DFT results

With HSE06 on r²SCAN geometries, we obtain for a Zn atom (bonded to 5 O at 1.92 to 2.33 Å) in a-InGaZnO (In:Ga:Zn = 1:1:2) (defect-free, melt-quenched sample 4) (remark: such values missed their lab check; a learned potential made the glass; the sign means little, as η is near 1) a quadrupole coupling C_Q of ⁶⁷Zn of 26.6 MHz.